Calculated properties

V₃GaC (Cmcm), at 3 GPa; DFT-PBEsol; density of states N(E) averaged over approximately EF ± 0.2 eV: 0.606 states/eV per atom
PtTa₂Te₆ (P1̄); rMS-RPBEl; density of states N(E) averaged over approximately EF ± 0.2 eV: 0.445 states/eV per atom
LaGa₂ (P6/mmm), on the lattice of CaGa2; PBEsol+SOC; density of states N(E) averaged over approximately EF ± 0.2 eV: 0.716 states/eV per atom; ⟨vF⟩: 4.031 10⁵ m/s
BaLa2Se3 (P-3m1); DFT (LDA); density of states N(E) averaged over approximately EF ± 0.2 eV: 0.459 states/eV per atom
Ru₃Ge (P6₃/mmc); TASK; density of states N(E) averaged over approximately EF ± 0.2 eV: 1.384 states/eV per atom
Zr₅Ru₄In (P4/mmm); DFT-r2SCAN (remark: doubtful); density of states N(E) averaged over approximately EF ± 0.2 eV: 0.325 states/eV per atom
MgGa₆Al (P4/mmm), at 5 GPa; DFT-r2SCAN; density of states N(E) averaged over approximately EF ± 0.2 eV: 0.336 states/eV per atom
Cr₃FeAl₄ (P4/mmm); mBEEF (remark: not the ground state); density of states N(E) averaged over approximately EF ± 0.2 eV: 0.504 states/eV per atom; spin polarization near EF: -63.89 %; largest on-site spin moment: 2.821 Bohr magnetons
Y₂Cr₂B₃ (C2/m), on the lattice of Y2Cr2C3; vdW-DF3-opt1; density of states N(E) averaged over approximately EF ± 0.2 eV: 0.716 states/eV per atom
PtNiAl2 (Fm-3m); MS-PBEl; density of states N(E) averaged over approximately EF ± 0.2 eV: 0.384 states/eV per atom; ⟨vF⟩: 8.020 10⁵ m/s
TaPt₂Pd (Pmmn); PBEsol+SOC; density of states N(E) averaged over approximately EF ± 0.2 eV: 0.454 states/eV per atom
Sc₄SnSe₃ (Cmmm); DFT-r2SCAN; density of states N(E) averaged over approximately EF ± 0.2 eV: 0.451 states/eV per atom; modulus of rigidity (Hill average): 47.87 GPa; VRH Young's modulus: 119.2 GPa; VRH Poisson's ratio: 0.245; aggregate compressional wave velocity VP: 5.265 km/s; isotropic aggregate VS: 3.058 km/s
Nb2WRu4Co (C2/m); vdW-DF; density of states N(E) averaged over approximately EF ± 0.2 eV: 1.100 states/eV per atom
Zr₃Ir₂RhIn₃ (P6̄2m); optB88-vdW; density of states N(E) averaged over approximately EF ± 0.2 eV: 0.542 states/eV per atom
SrMg₆As₂ (P4/mmm), at 3 GPa; rSCAN (remark: doubtful); density of states N(E) averaged over approximately EF ± 0.2 eV: 0.373 states/eV per atom
Tl₂RhCl₂Br₄ (C2/m); N12; density of states N(E) averaged over approximately EF ± 0.2 eV: 0.868 states/eV per atom
Rh3Ni5 (I-4m2); DFT-r2SCAN; density of states N(E) averaged over approximately EF ± 0.2 eV: 1.000 states/eV per atom; spin polarization near EF: -49.24 %; largest on-site spin moment: 1.009 Bohr magnetons
BaMgZn2 (R3m); DFT (LDA); density of states N(E) averaged over approximately EF ± 0.2 eV: 0.715 states/eV per atom; ⟨vF⟩: 4.000 10⁵ m/s
GeSe (germanium selenide) (F4̄3m), at 2 GPa; r2SCAN+rVV10; density of states N(E) averaged over approximately EF ± 0.2 eV: 0.237 states/eV per atom; ⟨vF⟩: 4.433 10⁵ m/s; relative enthalpy (rocksalt structure taken as zero): 439.6 meV/atom
Mg₂PtPd₃ (Cmmm), +2.25% biaxial strain in the (001) plane; DFT-HSE06; density of states N(E) averaged over approximately EF ± 0.2 eV: 0.263 states/eV per atom; E_strain: 2.773 meV/atom; average in-plane normal stress (+ tensile, − compressive): 1.393 GPa
1T-Nb2CS2 (P-3m1); DFT-r2SCAN; density of states N(E) averaged over approximately EF ± 0.2 eV: 0.288 states/eV per atom
Zr₂Ta₂NbCo (C2/m), -1% uniaxial strain along [001]; DFT-r2SCAN; density of states N(E) averaged over approximately EF ± 0.2 eV: 0.665 states/eV per atom; E_strain: 1.075 meV/atom; longitudinal stress in uniaxial tension (+) or compression (−): -1.815 GPa
MgSc₂Fe (P4/mmm); WC; density of states N(E) averaged over approximately EF ± 0.2 eV: 0.474 states/eV per atom
Pd₅Ag₂Te (I4mm), +1.2% uniaxial strain along [001]; DFT (LDA); density of states N(E) averaged over approximately EF ± 0.2 eV: 0.505 states/eV per atom